Computed values

EuSb2O4Cl in P4/mmm by r2SCAN meta-GGA => total magnetic moment per atom 0.0 μB/atom